Simulation summary

| Compound | Theory | Remark | Electron barrier [eV] | Hole barrier [eV] | measured |
|---|---|---|---|---|---|
| VRh₃ on InGaP₂(001) | r2SCAN with HSE06 band edges | this method failed its lab check | 0.92 | 0.81 | - |
| Ni₂Si on Si(110), with interfacial Ba | r2SCAN with HSE06 band edges | this method failed its lab check | 0.35 | 0.76 | - |
| VSn₂ on ZnO(0001̄) | r2SCAN with HSE06 band edges | this method failed its lab check | 0.15 | 2.35 | - |
| RhGe on ZnO(10-10) | r2SCAN with HSE06 band edges | this method failed its lab check | -0.01 | 2.51 | - |
| HfAl₃ on Ge(001) | r2SCAN with HSE06 band edges | this method failed its lab check | 0.50 | 0.15 | - |
| Sb on GaSb(001) | r2SCAN with HSE06 band edges | this method failed a lab check: a barrier's change between two contacts on one III–V crystal; this method failed a lab check: a barrier's change between two nitrides or other such compounds on Si or Ge | 0.24 | 0.30 | Sb on GaSb: Schottky barrier for electrons = 0.42 eV (300 K, n-type, highest reported value) |
| HfN on 4H-SiC(0001) | r2SCAN with HSE06 band edges | this method failed its lab check | 1.42 | 1.72 | - |
| monolayer α-In2Se3 (octahedral In down) on Zr(0001) | r2SCAN+rVV10 with HSE06 band edges | the sheet didn't stay whole; this method failed a lab check: a barrier's change between two contacts, against spectra | 0.651 | 0.887 | - |